Computed values

Q: What does r2SCAN+U give for Al1 Co1 Cu1 O4 [P4₁, tetragonal]?
A: The electric field gradient Vzz at Cu is -25.9 ×10²¹ V/m², the (Vxx − Vyy)/Vzz at the Cu site is 0.59, the magnitude of the Cu quadrupole coupling constant is 138 MHz, the highest zero-field quadrupole resonance frequency of the Cu nuclei is 72.8 MHz, the electric field gradient Vzz at Co is 0.96 ×10²¹ V/m² and the (Vxx − Vyy)/Vzz at the Co site is 0.96.

Q: What does r2SCAN+rVV10 give for C₄H₄O₅N [P-1, triclinic]?
A: The electric field gradient Vzz at N is -9.89 ×10²¹ V/m², the (Vxx − Vyy)/Vzz at the N site is 0.36, the magnitude of the N quadrupole coupling constant is 4.89 MHz and the highest zero-field quadrupole resonance frequency of the N nuclei is 4.10 MHz.

Q: What does r2SCAN give for Ge1 Nb1 Ti2 [P4/mmm, tetragonal]?
A: The electric field gradient Vzz at Ti is -0.70 ×10²¹ V/m², the (Vxx − Vyy)/Vzz at the Ti site is 0.00, the magnitude of the Ti quadrupole coupling constant is 4.21 MHz, the highest zero-field quadrupole resonance frequency of the Ti nuclei is 0.902 MHz, the electric field gradient Vzz at Nb is 6.04 ×10²¹ V/m² and the (Vxx − Vyy)/Vzz at the Nb site is 0.00.

Q: What does r2SCAN+U give for LiMnP3O9 [P212121]?
A: The electric field gradient Vzz at Li is 0.107 ×10²¹ V/m², the (Vxx − Vyy)/Vzz at the Li site is 0.65, the magnitude of the Li quadrupole coupling constant is 0.104 MHz, the highest zero-field quadrupole resonance frequency of the Li nuclei is 0.055 MHz, the electric field gradient Vzz at Mn is -0.79 ×10²¹ V/m² and the (Vxx − Vyy)/Vzz at the Mn site is 0.07.

Task: estimate the r2SCAN result for Au1 Ge1 La2 [P2₁/m, monoclinic].
Answer: electric field gradient Vzz at Ge -4.45 ×10²¹ V/m², (Vxx − Vyy)/Vzz at the Ge site 0.38, magnitude of the Ge quadrupole coupling constant 21.1 MHz and highest zero-field quadrupole resonance frequency of the Ge nuclei 3.47 MHz

Q: What does r2SCAN give for Al1 Cu1 S4 Zr1 [Imma, orthorhombic]?
A: The electric field gradient Vzz at Cu is -2.22 ×10²¹ V/m², the (Vxx − Vyy)/Vzz at the Cu site is 0.72, the magnitude of the Cu quadrupole coupling constant is 11.8 MHz, the highest zero-field quadrupole resonance frequency of the Cu nuclei is 6.40 MHz, the electric field gradient Vzz at Al is 1.34 ×10²¹ V/m² and the (Vxx − Vyy)/Vzz at the Al site is 0.32.

Task: estimate the r2SCAN result for Ga1 Rh4 Zn3 [I4/mmm, tetragonal].
Answer: electric field gradient Vzz at Rh 1.07 ×10²¹ V/m², (Vxx − Vyy)/Vzz at the Rh site 0.96, electric field gradient Vzz at Ga 0.08 ×10²¹ V/m², (Vxx − Vyy)/Vzz at the Ga site 0.00, magnitude of the Ga quadrupole coupling constant 0.329 MHz and highest zero-field quadrupole resonance frequency of the Ga nuclei 0.165 MHz

Q: What does r2SCAN give for ScPtCu4 [F-43m]?
A: The electric field gradient Vzz at Sc is 0.00 ×10²¹ V/m², the electric field gradient Vzz at Pt is 0.00 ×10²¹ V/m², the electric field gradient Vzz at Cu is -2.08 ×10²¹ V/m², the (Vxx − Vyy)/Vzz at the Cu site is 0.00, the magnitude of the Cu quadrupole coupling constant is 11.0 MHz and the highest zero-field quadrupole resonance frequency of the Cu nuclei is 5.52 MHz.

Q: What does r2SCAN give for MgHfZrIn [P4/nmm]?
A: The electric field gradient Vzz at In is 13.2 ×10²¹ V/m², the (Vxx − Vyy)/Vzz at the In site is 0.00, the magnitude of the In quadrupole coupling constant is 246 MHz and the highest zero-field quadrupole resonance frequency of the In nuclei is 41.0 MHz.

Q: What does r2SCAN+rVV10 give for C₈H₂₀Cl₄CuN₂O₄ [P2₁/c, monoclinic]?
A: The electric field gradient Vzz at N is 2.03 ×10²¹ V/m², the (Vxx − Vyy)/Vzz at the N site is 0.23, the magnitude of the N quadrupole coupling constant is 1.01 MHz, the highest zero-field quadrupole resonance frequency of the N nuclei is 0.811 MHz, the electric field gradient Vzz at Cu is -10.1 ×10²¹ V/m² and the (Vxx − Vyy)/Vzz at the Cu site is 0.04.

Task: estimate the r2SCAN result for Ag6 Mg1 Zn2 [C2/c, monoclinic].
Answer: electric field gradient Vzz at Mg -0.18 ×10²¹ V/m², (Vxx − Vyy)/Vzz at the Mg site 0.94, magnitude of the Mg quadrupole coupling constant 0.887 MHz, highest zero-field quadrupole resonance frequency of the Mg nuclei 0.237 MHz, electric field gradient Vzz at Zn -0.83 ×10²¹ V/m² and (Vxx − Vyy)/Vzz at the Zn site 0.85

Task: estimate the r2SCAN result for Ag2 B1 S4 Sb1 [Pmn2₁, orthorhombic].
Answer: electric field gradient Vzz at Ag 4.91 ×10²¹ V/m², (Vxx − Vyy)/Vzz at the Ag site 0.70, electric field gradient Vzz at Sb -19.0 ×10²¹ V/m², (Vxx − Vyy)/Vzz at the Sb site 0.03, magnitude of the Sb quadrupole coupling constant 249 MHz and highest zero-field quadrupole resonance frequency of the Sb nuclei 74.8 MHz

Task: estimate the r2SCAN result for V4AlC2S [P-6m2].
Answer: electric field gradient Vzz at S 2.07 ×10²¹ V/m², (Vxx − Vyy)/Vzz at the S site 0.00, magnitude of the S quadrupole coupling constant 3.48 MHz and highest zero-field quadrupole resonance frequency of the S nuclei 1.74 MHz

Q: What does r2SCAN give for Cu1 Pd4 Sn2 Y1 [R-3m, rhombohedral]?
A: The electric field gradient Vzz at Sn is 8.16 ×10²¹ V/m² and the (Vxx − Vyy)/Vzz at the Sn site is 0.00.

Task: estimate the r2SCAN result for S1 Si1 Th1 [I4/mmm, tetragonal].
Answer: electric field gradient Vzz at Th 6.24 ×10²¹ V/m², (Vxx − Vyy)/Vzz at the Th site 0.00, magnitude of the Th quadrupole coupling constant 469 MHz, highest zero-field quadrupole resonance frequency of the Th nuclei 141 MHz, electric field gradient Vzz at Si -7.47 ×10²¹ V/m² and (Vxx − Vyy)/Vzz at the Si site 0.50

Task: estimate the r2SCAN+rVV10 result for Ce1 Na2 Sc1 Se4 [P2/m, monoclinic].
Answer: electric field gradient Vzz at Sc 0.67 ×10²¹ V/m², (Vxx − Vyy)/Vzz at the Sc site 0.88, magnitude of the Sc quadrupole coupling constant 3.57 MHz and highest zero-field quadrupole resonance frequency of the Sc nuclei 0.701 MHz

Task: estimate the r2SCAN+rVV10 result for Cl6 Cs1 Rb2 Tl3 [C2/m, monoclinic].
Answer: electric field gradient Vzz at Cs -2.97 ×10²¹ V/m², (Vxx − Vyy)/Vzz at the Cs site 0.09, magnitude of the Cs quadrupole coupling constant 0.247 MHz, highest zero-field quadrupole resonance frequency of the Cs nuclei 0.053 MHz, electric field gradient Vzz at Rb -1.27 ×10²¹ V/m² and (Vxx − Vyy)/Vzz at the Rb site 0.15

Q: What does r2SCAN+rVV10 give for Cl4 Hg1 In1 Tl1 [C2/m, monoclinic]?
A: The electric field gradient Vzz at Tl is -7.40 ×10²¹ V/m², the (Vxx − Vyy)/Vzz at the Tl site is 0.76, the electric field gradient Vzz at In is -3.53 ×10²¹ V/m², the (Vxx − Vyy)/Vzz at the In site is 0.64, the magnitude of the In quadrupole coupling constant is 66.0 MHz and the highest zero-field quadrupole resonance frequency of the In nuclei is 10.6 MHz.

Task: estimate the r2SCAN result for Fe1 Ge1 Mn2 [P4/mmm, tetragonal].
Answer: electric field gradient Vzz at Mn -5.18 ×10²¹ V/m², (Vxx − Vyy)/Vzz at the Mn site 0.17, magnitude of the Mn quadrupole coupling constant 41.3 MHz, highest zero-field quadrupole resonance frequency of the Mn nuclei 12.3 MHz, electric field gradient Vzz at Fe -4.75 ×10²¹ V/m² and (Vxx − Vyy)/Vzz at the Fe site 0.35

Task: estimate the r2SCAN result for CuAsS2 [Pna21].
Answer: electric field gradient Vzz at Cu 0.98 ×10²¹ V/m², (Vxx − Vyy)/Vzz at the Cu site 0.35, magnitude of the Cu quadrupole coupling constant 5.23 MHz, highest zero-field quadrupole resonance frequency of the Cu nuclei 2.67 MHz, electric field gradient Vzz at As -18.9 ×10²¹ V/m² and (Vxx − Vyy)/Vzz at the As site 0.38

Task: estimate the r2SCAN result for Cl1 O4 S1 Sc1 [P4/nmm, tetragonal].
Answer: electric field gradient Vzz at Sc 4.65 ×10²¹ V/m², (Vxx − Vyy)/Vzz at the Sc site 0.00, magnitude of the Sc quadrupole coupling constant 24.8 MHz, highest zero-field quadrupole resonance frequency of the Sc nuclei 5.31 MHz, electric field gradient Vzz at S 1.26 ×10²¹ V/m² and (Vxx − Vyy)/Vzz at the S site 0.00

Q: What does r2SCAN give for K2 N4 W1 Zr1 [I-4, tetragonal]?
A: The electric field gradient Vzz at Zr is 4.22 ×10²¹ V/m², the (Vxx − Vyy)/Vzz at the Zr site is 0.00, the magnitude of the Zr quadrupole coupling constant is 18.0 MHz, the highest zero-field quadrupole resonance frequency of the Zr nuclei is 5.39 MHz, the electric field gradient Vzz at W is 6.35 ×10²¹ V/m² and the (Vxx − Vyy)/Vzz at the W site is 0.00.

Task: estimate the r2SCAN result for Ga6 In1 Zn2 [C2/m, monoclinic].
Answer: electric field gradient Vzz at Zn -5.67 ×10²¹ V/m², (Vxx − Vyy)/Vzz at the Zn site 0.90, magnitude of the Zn quadrupole coupling constant 16.7 MHz, highest zero-field quadrupole resonance frequency of the Zn nuclei 4.50 MHz, electric field gradient Vzz at In 7.85 ×10²¹ V/m² and (Vxx − Vyy)/Vzz at the In site 0.30

Q: What does r2SCAN give for Ge3 La1 V1 [P6₃/mmc, hexagonal]?
A: The electric field gradient Vzz at La is 0.59 ×10²¹ V/m², the (Vxx − Vyy)/Vzz at the La site is 0.00, the magnitude of the La quadrupole coupling constant is 2.92 MHz, the highest zero-field quadrupole resonance frequency of the La nuclei is 0.627 MHz, the electric field gradient Vzz at V is -0.56 ×10²¹ V/m² and the (Vxx − Vyy)/Vzz at the V site is 0.00.